DFT results

HfPb2SiO8 (I-4m2), on the lattice of HfSn2SiO8 | AM05 | calculated lowest direct band-gap energy E_dir: 1.555 eV
Y₃SiC (Pm3̄m, #221) | GGA-PBEsol (remark: without LO-TO splitting) | ω_max(Γ): 460 cm⁻¹